First-principles data

Calculations on ScIrIn (Pnma) (no spin) with r²SCAN yield a formation energy of -0.7 eV/atom.
With GGA-PBE, we obtain for Si2O7S (No. 5) a formation energy of -2.1 eV/atom.
With BEEF-vdW, we obtain for β1-trinickel silicide a formation energy of -0.4 eV/atom. Measurements on it find a formation enthalpy of -148.5 kJ/mol (L12).
With r²SCAN, we obtain for TaGaSrO5 (No. 15) a formation energy of -2.9 eV/atom.
With GGA-PBE, we obtain for rock-salt SrTe (Fm-3m) a formation energy of -1.8 eV/atom.
Calculations on Fe2CuNaSe3S (No. 8) with r²SCAN yield a formation energy of -0.6 eV/atom.
Calculations on Ni4Sc3B4C3 (No. 139) (without spin polarization) with r²SCAN+rVV10 yield a formation energy of -0.6 eV/atom.
Calculations on CrSr2F6 (No. 139) with r²SCAN+U yield a formation energy of -3.6 eV/atom.
Calculations on Ba2PbTiO6 (Fm-3m) with r²SCANh yield a formation energy of -2.7 eV/atom.
With r²SCAN+D4, we obtain for C5H4O2S2 (P-1) a formation energy of -0.2 eV/atom.
With r²SCAN+rVV10, we obtain for rubidium oxide (No. 164) a formation energy of -1.1 eV/atom. Experiment gives Rb2O (antifluorite, Fm-3m) a formation enthalpy of -1.14 eV/atom (298 K).
Calculations on GeSi2O6 (No. 96) with r²SCAN yield a formation energy of -2.6 eV/atom.